First-principles data

With r2SCAN meta-GGA, we obtain for TaVB$_4$ [Immm, #71] a Ta 5d PDOS per atom integrated over occupied states of 3.9, a normalized first moment of the occupied Ta 5d projected density of states about E$_F$ of -5.17 eV, a V 3d PDOS per atom integrated over occupied states of 3.9, a normalized first moment of the occupied V 3d projected density of states about E$_F$ of -3.00 eV, a B 2p PDOS per atom integrated over occupied states of 2.6 and a normalized first moment of the occupied B 2p projected density of states about E$_F$ of -6.42 eV.

With r2SCAN+rVV10, we obtain for Ba$_2$MnHfTe$_5$ [Cmc2$_1$, #36] a Ba 5p PDOS per atom integrated over occupied states of 6.0, an occupied Ba 5p band centre relative to the VBM of -13.13 eV, a Mn 3d PDOS per atom integrated over occupied states of 5.4, an occupied Mn 3d band centre relative to the VBM of -2.92 eV, a Hf 5d PDOS per atom integrated over occupied states of 2.7 and a Te 5s PDOS per atom integrated over occupied states of 1.8.